Simulation summary

crystal & space group & system & method & remark & highest-frequency Γ mode without LO–TO splitting [cm-1] \\
\hline
In2SrH2 & No. 164 & - & HSEsol & without LO-TO splitting & 1295 \\
Ta4N3 & I4/mmm & +0.8% uniaxial strain along [001] & hybrid DFT (HSE06) & without LO-TO splitting & 625 \\